DFT results

With DFT (LDA), we obtain for a parallel bilayer of WSe2 sliding from AbA BcB to AbA CaC stacking (under a vertical pressure of 8 GPa, sites lettered from the bottom, anions in capitals) (remark: not checked against measurements) a monolayer 2D elastic constant C11 of 133.7 N/m and a monolayer 2D elastic constant C12 of 23.4 N/m.

With DFT (r2SCAN), we obtain for a Si dangling bond (backed by three N) with added Cl near the interface of SiO2 on Si3N4 (d_int = 2.0 Å (in a-Si₃N₄, from interface #1)) (remark: one site in one model; shallow levels aren't counted; a lower structure may be missing) a charge state stable throughout the band gap of amorphous Si₃N₄ of 0.00 e.

Calculations on the gas-phase dissociative electron attachment e⁻ + GeMe3(vinyl) → GeMe2(vinyl)⁻ + CH3 with PBE0-D3(BJ)//ωB97X-D3(BJ) (remark: not checked against measurements) yield a thermodynamic threshold energy at 0 K of 2.04 eV.

With CCSD(T)//ωB97X-D3(BJ), we obtain for the gas-phase dissociative ionization e⁻ + AlCl2(OMe) → AlCl2⁺ + OCH3 + 2 e⁻ (remark: not checked against measurements) a thermodynamic threshold energy at 0 K of 12.75 eV.

Calculations on acid hydrolysis of the Si–N bond in the silicon nitride cluster model Si(NH₂)₂(OH)-NHSiH₃ by H₃O⁺ in aqueous solution (no further explicit waters, etchant at 1 mol/L, an alternative to the lowest path found, associative path) with LC-ωPBE-D3(BJ)/SMD//B3LYP-D4 (remark: this method missed its lab check; with so few waters the separated reactants lie too high, so the etchant seems too reactive; ωB97M-V's Si-N barriers are far below those from measured etch rates) yield a Δ‡G at 25 °C (greatest increase from the reactants or any preceding local minimum) of 127.6 kJ/mol.

With r2SCAN-D4//ωB97X-D3(BJ), we obtain for Br–H bond scission on electron attachment to gas-phase HBr giving Br⁻ and neutral H (remark: not checked against measurements) a thermodynamic threshold energy at 0 K of 0.36 eV.

Calculations on the recoil ejection of F from the surface of initially clean Si(100)-p(2×2) (asymmetric dimers) with 13.5 F/nm² added (7.563 eV primary knock-on atom F in the topmost position, 1 F–Si bond to the slab, directed along the normal toward vacuum, 1.18 nm² cell, 0 K, one simulation) with r2SCAN molecular dynamics yield a potential energy change at 6.35 fs of 1.33 eV, a potential energy change at 13.66 fs of 2.95 eV, a potential energy change at 22.48 fs of 4.21 eV, a potential energy change at 33.31 fs of 5.17 eV, a potential energy change at 46.34 fs of 5.86 eV and a potential energy change at 61.37 fs of 6.18 eV.

Calculations on the WOCl₄···H₂O₂ precursor complex on the gas-phase protolysis pathway to WO(OOH)Cl₃ + HCl (singlet spin state) with ωB97X-D3(BJ) yield a relative entropy at 298 K and 1 bar (vs. separated reactants) of -150.7 J/(mol K) and a sum of Hirshfeld charges on the atoms of the first reactant of -0.11 e.

With HSE06 ΔSCF, we obtain for an In atom (bonded to 1 H at 1.76 Å, 1 O at 2.24 Å and 2 As at 2.57 to 2.63 Å; 1.0 Å into the InAs from the interface) in a stack of HfO2 on In-terminated InAs(001) (remark: atoms' shifts narrowly missed their lab check; one small model of the interface) an In 3d CLS vs. mean BE inside InAs of -0.07 eV.

Calculations on the reaction AlH2F* → AlHF* + H* on Al-terminated γ-TiAl(110) with harmonic transition-state theory on RPBE//rev-vdW-DF2 yield a log10 of the backward rate constant in site⁻¹ s⁻¹ at 300 °C and unit coverages of 9.5 and a log10 of the reactive sticking coefficient at 300 °C of 0.0.

With ωB97X-D3(BJ), we obtain for the transition state for gas-phase ligand exchange between SiH₂I₂ and Al(CH₃)₃ to give SiH₂ICH₃ and Al(CH₃)₂I (singlet PES) an imaginary frequency magnitude of 146 1/cm, a r(Si–Al) for the extra bond linking the two reactants of 2.84 Å, a Mayer bond order for the additional inter-reactant Si-Al bond of 0.17 and a sum of Hirshfeld charges on the atoms of the first reactant of -0.06 e.

Calculations on Ta at the Σ3 (112)[1-10] symmetric tilt grain boundary (coherent twin) in bcc Mo (substituting for Mo, 2.74 solute atoms per nm²) with DFT (r2SCAN) (remark: the solute's site lies off the boundary plane) yield a shortest Ta–Mo interatomic distance of 2.76 Å, a Bader charge of the Ta solute of 0.60 e and a segregation-induced normal expansion of the grain boundary, relative to the undecorated boundary of 0.03 Å.

Calculations on a Sn atom (in C6H18N3Sn; bonded to 3 N, and to 3 O of the surface) of the adsorbed product of the step O-H* + Sn(NMe2)4 → O-Sn(NMe2)3* + HNMe2 on hydroxylated m-HfO₂(001) at a bridging OH coverage of 7.6 nm⁻² (at a coverage of 0.95/nm²) with HSE06 ΔSCF on r2SCAN+rVV10 geometries (remark: not checked against measurements; the product may have lower forms) yield a core-level Sn 3d5/2 binding-energy shift (relative to Sn bonded to 4 N in gaseous Sn(NMe2)4) of -0.37 eV.

Calculations on the recoil ejection of Al from the surface of bare (111) face of Al (kick 50° from the outward normal at a random open azimuth to the Al atom, which has 9 Al-Al bonds to the surface and is outermost, 0.83 nm² cell at 0 K) with r2SCAN molecular dynamics (remark: this method missed its lab check on differences between elements' cohesive energies; it probably has to squeeze past another atom; from the kinematics of one elastic head-on hit from behind, so not a sputtering threshold) yield a lowest helium ion kinetic energy that can impart the threshold recoil of 14.2 eV, a lowest neon ion kinetic energy that can impart the threshold recoil of 6.52 eV, a lowest argon ion kinetic energy that can impart the threshold recoil of 6.64 eV, a lowest krypton ion kinetic energy that can impart the threshold recoil of 8.67 eV, a lowest xenon ion kinetic energy that can impart the threshold recoil of 11.3 eV and an electron energy at which the maximum energy transfer T_max equals the threshold recoil energy of 73.3 keV.

With optB88-vdW//rev-vdW-DF2, we obtain for adsorbed NH on Si-terminated Mo₃Si(110) (remark: the same calculation in rev-vdW-DF2 missed its lab check) a formation energy ΔE_f with respect to gaseous NH₃ and H₂ of -0.42 eV.

With scalar-relativistic CCSD(T), we obtain for a free pair of neutral carbon and sulfur atoms (lowest electronic state found, classical scattering, repulsive part of the potential, vs. center-of-mass energy) (remark: not checked against measurements; the basis may hold a barely bound electron too tightly) a σ_m at 3000 eV of 0.153 Å².